- bare cubic TaN(100), distorted, reaction BH3 → BH2* + H* (dissociative adsorption), 1.54 nm² surface cell: rev-vdW-DF2//r²SCAN+rVV10 (remark: not checked against measurements; a structure isn't fully relaxed; its electronic state is in doubt; the ideal slab's distortion is peculiar to this cell) energy of the product relative to the separated reactants -1.77 eV
- Si-for-Ru substitution in amorphous Ru$_{80}$P$_{20}$, averaged over the different sites: DFT (r2SCAN) (remark: not checked against measurements; a learned potential made the glass; sites were chosen for an easy hop of the host's atom) E$_{b}$(solute–V_Ru), neighbouring pair, positive for attraction 0.15 eV, vacancy-mediated migration barrier into an adjacent Ru vacancy 0.68 eV
- indium zinc oxide (amorphous, 2 In per 1 Zn), In atom (bonded to 5 O; 3.22 Å from the defect) at an O vacancy holding two H (charge +2; as one H on metal and a hydroxyl; the missing O was bonded to 3 In and 1 Zn; nearest metals In at 2.1 Å, In at 2.1 Å, In at 2.6 Å, Zn at 2.9 Å and In at 3.2 Å): HSE06 on r²SCAN geometries (remark: such values missed their lab check, which had only other elements; a learned potential made the glass; the sign means little, as η is near 1) nuclear quadrupole interaction constant C_Q(¹¹⁵In) 168 MHz
- the reaction N2O* → NO* + N* on Ru(0001) precovered with 0.6 cymene per nm², 1.59 nm² cell, cymene: p-cymene: rev-vdW-DF2 N–N distance at the transition state (breaking bond) 1.64 Å, TS imaginary mode frequency with a frozen slab (absolute value) 330 cm-1, q$_{Bader}$(ads) at the TS -1.25 e, ΔE$_{ZPE}$‡ for the forward reaction -0.02 eV
- indium gallium oxide (amorphous, 2 In per 1 Ga), In atom (bonded to 6 O; to 5 O without the defect; 3.60 Å from the defect) at interstitial H (charge -1; as H on metal; nearest metals Ga at 1.7 Å, In at 2.2 Å, In at 2.8 Å, Ga at 2.9 Å and Ga at 3.1 Å): DFT (r2SCAN) (remark: not checked against measurements; a learned potential made the glass; the structure isn't a minimum in HSE06; usually not the lowest form at this charge; without the cell's charged background, about 0.2 eV higher per unit of positive charge; with the core hole its sign may differ) ΔE$_{B}$(In 1s, initial state) with respect to the pristine-film In average -0.27 eV, In 1s binding energy shift in the initial-state approximation, relative to the same atom without the defect -0.03 eV
- amorphous In-Ga oxide (In:Ga = 3:1), Ga atom (bonded to 5 O at 1.85 to 2.05 Å), defect-free, quenched sample 5: DFT (r2SCAN) (remark: such values missed their lab check; a learned potential made the glass; the sign means little, as η is near 1) NQCC C_Q for Ga-71 6.1 MHz, asymmetry η$_{Q}$ of the quadrupole coupling tensor 0.93
- SiF$_{2}$CH$_{3}$* → CH$_{3}$* + SiF$_{2}$* on the Si-terminated ZrSi$_{2}$(021) surface (c < a < b): r²SCAN+rVV10//rev-vdW-DF2 (remark: not checked against measurements) energy change of the surface reaction, each species adsorbed on its own -0.26 eV
- Si$_{3}$H$_{8}$(a) → SiH$_{3}$SiH$_{2}$SiH$_{2}$(a) + H(a) on Si-terminated TaSi$_{2}$(10$\bar{1}$2) predosed to a coverage of 9.2 Cl atoms/nm², surface cell area 1.53 nm²: r²SCAN+rVV10//rev-vdW-DF2 (remark: the same calculation in rev-vdW-DF2 missed its lab check on clean surfaces' barriers; the layer has a lower arrangement that the search missed; the surface itself rearranges; the layer rearranges into a higher form than its reference, and a lower one may exist; may include a further rebuilding of the surface; the layer is metastable; getting through the layer probably has a higher barrier) E$_{TS}$ relative to the gas-phase reactant 0.70 eV
- the reaction Ir(C2H4)2(acac)* → Ir(C2H4)2* + acac* on Ir(211) precovered with 4.4 Al per nm², 1.82 nm² cell, acac: acetylacetonate: r²SCAN+rVV10//rev-vdW-DF2 (remark: the same calculation in rev-vdW-DF2 missed its lab check on clean surfaces' barriers; the barrier may be far too high, as the path may not begin at the reactant's lowest pose; no saddle was found on the path) maximum energy along the proposed reaction path, relative to the gas-phase reactant -3.69 eV
- antipolar orthorhombic (Pbca) ZrO$_{2}$ doped with 6.25 cat.% Na, charge-compensated by oxygen vacancies on 4.69% of the O sites, fully relaxed, single Zr$_{30}$Na$_{2}$O$_{61}$ SQS: DFT (PBEsol) (remark: not checked against measurements) pseudocubic short-axis length 5.020 Å, middle pseudocubic lattice parameter 5.123 Å, longest pseudocubic axis 5.240 Å
- [Ti(C$_{5}$H$_{7}$O$_{2}$)(OH)$_{3}$(H$_{2}$O)](aq) + C$_{5}$H$_{8}$O$_{2}$ ⇌ [TiO(C$_{5}$H$_{7}$O$_{2}$)$_{2}$(H$_{2}$O)](aq) + 2 H$_{2}$O, ligand, in any protonation state: acetylacetonate: r²SCAN-D4/SMD//B3LYP-D4 with 12 explicit outer waters (remark: not checked against measurements, and ωB97M-V/SMD's mean absolute error on binding constants is 2.5 log units) log K$_{eq}$ at 25 °C 5.0
- Al (Fm-3m), Ru-F pair (Ru on Al's site and F off-centre on a vacant Al site), 108-site supercell: RPBE on rescaled r²SCAN geometries (remark: the same calculation in r2SCAN missed its lab check on indium's pairs in Cu and Ag; may include binding to the vacancy beside F; may not be converged with the k-mesh) E$_{b}$ of the most stable configuration found (E$_{b}$ > 0 for attraction) 0.100 eV
- β-phase Si$_{3}$N$_{4}$(10$\bar{1}$0) with 4.5 nm⁻² NH$_{2}$ and 4.5 nm⁻² NH, with 4.5 nm⁻² NH$_{2}$ exchanged for Cl, 1.32 nm² surface cell: r²SCAN+rVV10 (remark: from a provisional projection) mean ICOHP of the intact Si–N back bonds before modification, for surface Si bonded to 1 Cl of the added atoms -8.15 eV, ⟨ICOHP⟩ of intact Si–N backbonds, after modification, surface Si with 1 added Cl -8.11 eV
- surface reaction H$_{2}$(ads) + F(ads) → HF(ads) + H(ads) on Rh(111) bearing 11.9 preadsorbed F per nm², surface cell area 1.01 nm²: harmonic transition-state theory on optB88-vdW//rev-vdW-DF2 (remark: the same calculation in rev-vdW-DF2 missed its lab check on clean surfaces' barriers; an adsorbed state may be short-lived) log10 k$_{b}$ (s⁻¹ per site, unit coverages) at 300 °C -2.6
- a-In–Ga–Zn–O with cation ratio In:Ga:Zn = 3:1:1, Zn atom (bonded to 4 O; 2.32 Å from the defect) at an O vacancy holding two H (charge 0; as two H on metals; the missing O was bonded to 1 In and 2 Ga; nearest metals Ga at 2.0 Å, Ga at 2.2 Å, In at 2.7 Å, In at 3.4 Å and In at 3.6 Å): DFT (r2SCAN) (remark: such values missed their lab check; a learned potential made the glass) zinc-67 quadrupolar coupling C_Q -33.2 MHz, asymmetry η$_{Q}$ of the quadrupole coupling tensor 0.47
- hexagonal La$_{2}$O$_{3}$, Si–vacancy complex (Si$_{\mathrm{La}}$–V$_{\mathrm{O}}$), charge 0, spin 1/2, on the O site with 4 La at a mean 2.39 Å, about Cs symmetry, nucleus: O with 4 La at 2.36 to 2.41 Å, 4.66 Å from the atom with the most spin: DD-PBE0 on HSE06 geometries (remark: this charge is never the stable one) isotropic part of the ¹⁷O hyperfine tensor -1.79 MHz, ¹⁷O dipolar hyperfine coupling T (A∥ = a$_{iso}$ + 2T) -1.71 MHz, Voronoi spin population of the atom 0.027 electrons
- 6-coordinate surface site on α-AlF$_{3}$(01$\bar{1}$2), reaction Al(NH3)2* + 3 F* → Al vacancy + AlF3(NH3)2(g) at a top Al atom (originally bonded to 6 F), 1.92 nm² surface cell: RPBE//r²SCAN+rVV10 (remark: not checked against measurements; a state may be metastable) desorption energy of the etching product 2.46 eV
- monoclinic ZrO$_{2}$, Ca–Cl complex (Ca$_{\mathrm{Zr}}$–Cl$_{\mathrm{O}}$), charge -2, spin 1/2, on the O site with 3 Zr at a mean 2.09 Å, about C1 symmetry, nucleus: Zr with 6 O at 2.05 to 2.29 Å and 1 Cl at 2.47 Å, with the most spin: DD-PBE0 on HSE06 geometries (remark: hardly checked against measurements for such a metal; much of the isotropic part may be the PAW potential's error; the isotropic part is numerically unsure by about 3 MHz; the orbital term is left out, and may be large; the isotropic part lacks core polarization) ⁹¹Zr isotropic hyperfine coupling constant 63.6 MHz
- Al$_{3}$Sc (Pm$\bar{3}$m), Mo randomly substituted for Sc, 2.9 defects per 100 lattice sites, i.e. 12% of the Sc sublattice: DFT (PBEsol) typical nearest-neighbor distance d(Mo–Mo) 5.24 Å, typical d$_{NN}$(Mo→Sc) 3.95 Å, typical d$_{NN}$(Mo→Al) 2.74 Å, typical nearest-neighbor distance d(Sc–Sc) 4.03 Å, typical d$_{NN}$(Sc→Al) 2.85 Å, typical nearest-neighbor distance d(Al–Al) 2.85 Å
- reactant complex of the gas-phase abstraction Cu(P(CH3)3)(acac) + O → Cu(CH3C(O)CHC(CH2)O)(P(CH3)3) + OH, triplet; acac: acetylacetonate: PW6B95-D3(BJ)//ωB97X-D3(BJ) (remark: not checked against measurements) enthalpy at 298 K with respect to the infinitely separated reactants -166.5 kJ mol⁻¹
- interstitial H near the interface of SiO2 on relaxed Si0.25Ge0.75(001), 1.0 Å from interface 2 on the a-SiO$_{2}$ side, q = +1: 1 Ge + 1 Si neighbours, q = -1: 1 Si neighbours: hybrid DFT (HSE06) (remark: one site in one model; a metastable level; its depth differs with its charge; this method missed its lab check; includes rebonding) vertical trap level above E$_{V}$ of Si$_{0.25}$Ge$_{0.75}$, charge state 0 → -1 0.88 eV, relaxation energy after the vertical transition from charge 0 to -1 0.46 eV, total mass-weighted displacement, 0/-1 13.1 amu^½ Å
- OH-terminated amorphous InGaZnO$_{4}$ (6.9 OH nm⁻²), reaction O-H* + ZrCp(NMe2)3 → O-Zr(C5H5)(NMe2)2* + HNMe2 (first ligand exchange), 1.16 nm² supercell: RPBE//r²SCAN+rVV10 (remark: r2SCAN+rVV10 missed its lab check on barriers; a barrierless path may exist; a higher saddle may lie on the way; one patch of a glass that a learned potential made) reaction barrier with respect to the adsorbed initial state 0.52 eV, transition-state energy relative to the separated reactants 0.81 eV, activation barrier for the reverse reaction, starting from the adsorbed products 0.68 eV, overall E$_{a}$ (max. rise from any state to a later state, incl. desorption) 0.81 eV
- amorphous In-Ga-Zn oxide (In:Ga:Zn = 4:1:1), O atom (bonded to 4 In; 2.71 Å from the defect) at two interstitial H from a split H2 (charge 0; as one H on metal and a hydroxyl; the metals nearest to either H are In at 1.8 Å, In at 2.6 Å, In at 2.6 Å, In at 2.6 Å and In at 2.7 Å): DFT (r2SCAN) (remark: such values missed their lab check; a learned potential made the glass) ¹⁷O quadrupolar coupling constant C_Q 1.73 MHz, asymmetry η$_{Q}$ of the quadrupole coupling tensor 0.50
- MoCl$_{5}$* → MoCl$_{4}$* + Cl* over Si-terminated tetragonal MoSi$_{2}$(112) in the presence of 3.2 N(CH$_{3}$)$_{2}$ per nm², surface cell area 1.24 nm²: rev-vdW-DF2 transition-state Mo–Cl bond length for the bond being broken 3.15 Å, TS imaginary mode frequency with a frozen slab (absolute value) 47 cm-1, q$_{Bader}$(ads) at the TS -1.38 e, ΔE$_{ZPE}$‡ for the forward reaction -0.01 eV
- clean TiN(100) slab, Cl atom (bonded to Ti of the surface) of the adsorbed product of the step SiCl3* → SiCl2* + Cl* (earlier: Si2Cl6 dissociates at its bond to SiCl3; SiCl3 = trichlorosilyl), at a coverage of 0.86/nm²: r²SCAN ΔSCF on r²SCAN+rVV10 geometries (remark: its lab check passed, but had no case like this; the program warned about the relaxation's electronic state; the product may have lower forms) Cl 2p3/2 core-level binding energy relative to E$_{F}$ (calibrated against one experimental peak) 197.89 eV
- single interstitial Rh atom in a-La$_{2}$O$_{3}$, charge: +1, configurational average over supercells: DFT (r2SCAN) (remark: a learned potential made the glass) Bader charge of Rh in the initial-state minimum before the hop 0.43 e, total magnetisation at the starting point of the migration path 0.0 Bohr magnetons, distance between Rh and the closest neighboring atom in the initial configuration for migration 2.06 Å, host strain energy at the start of the migration path -0.08 eV
- ZrSiO$_{4}$ (I4$_{1}$/amd), O vacancy (V$_{\mathrm{O}}$), net magnetization 1 μB (q = -1), 0 μB (q = -2), metastable geometry for q = -1: DFT (r2SCAN) (remark: the spin is unsure; a lower electronic state was found; such barriers missed their lab check, and real ones can be far lower) classical barrier for electron capture at charge state -1 (configuration-coordinate diagram) 0.16 eV
- Si$_{2}$N$_{2}$O (Cmc2$_{1}$), B–P complex (B$_{\mathrm{Si}}$–P$_{\mathrm{Si}}$), charge -1, spin 1/2, about C1 symmetry, nucleus: P with 1 O at 1.65 Å and 3 N at 1.68 to 1.74 Å, part of the defect and with the most spin: hybrid DFT (HSE06) (remark: this charge is never the stable one; the isotropic part lacks core polarization) smallest-magnitude principal value of the ³¹P hyperfine tensor 1484 MHz, intermediate-magnitude principal value of the ³¹P hyperfine tensor 1491 MHz, ³¹P HFC A$_{zz}$ (principal value of largest magnitude) 1855 MHz
- alpha-Al$_{2}$O$_{3}$ (R$\bar{3}$c), Ga–La complex (Ga$_{\mathrm{Al}}$–La$_{\mathrm{Al}}$), charge +2, spin 1, about C1 symmetry, nucleus: O with 3 Al at 1.86 to 1.95 Å, 1 O at 2.11 Å and 1 La at 2.23 Å, 5.31 Å from the atom with the most spin: hybrid DFT (HSE06) isotropic part of the ¹⁷O hyperfine tensor -35.6 MHz, ¹⁷O dipolar hyperfine coupling T (A∥ = a$_{iso}$ + 2T) -28.5 MHz, electric quadrupole interaction constant eQV_zz/h of O-17 -4.91 MHz, asymmetry of the EFG tensor 0.35, Voronoi spin population of the atom 0.332 electrons, net s-electron spin within the atom's projector augmented-wave sphere 0.011 electrons
- exchange reaction NbCl$_{5}$(g) + GeH$_{4}$(g) → NbHCl$_{4}$(g) + GeH$_{3}$Cl(g): CCSD(T)//ωB97X-D3(BJ) (remark: not checked against measurements; its basis overbinds saddles with such heavy atoms, so the barrier is probably too low) ΔH‡(298 K) relative to separated reactants on the singlet surface 86.2 kJ mol⁻¹
- wurtzite BeO, B–B complex (B$_{\mathrm{Be}}$–B$_{\mathrm{Be}}$), charge 0, C1 symmetry, local vibrational mode: the highest of 2, mainly a stretch of O-B: DFT (r2SCAN) proportion of the vibrational mode's kinetic energy carried by the defect B with the smaller separation from its closest O 0.55, fraction of the mode's kinetic energy on one O atom 1.40 Å from the defect B atom 0.30, fractional contribution to the mode's kinetic energy from the defect boron atom whose nearest oxygen neighbour is further away 0.05, tilt of the oscillation direction away from the c-axis for the defect's boron with the smaller separation from its nearest oxygen 60 °
- Cu_i near the a-HfO$_{2}$/a-InGaZn$_{4}$O$_{7}$ interface, 1.7 Å past interface 2 into the amorphous InGaZn$_{4}$O$_{7}$, for q = +3 bound to 4 O, for q = +1 bound to 3 O + 2 Zn: DFT (r2SCAN) (remark: one site in one model; one charge is only metastable; the glass itself may hold the carrier; includes a wider rearrangement of the stack; the defect moves or rebonds away from this site; its depth differs with its charge) E$_{t}$ − E$_{v}$ (+2/+1), a-InGaZn$_{4}$O$_{7}$ 1.52 eV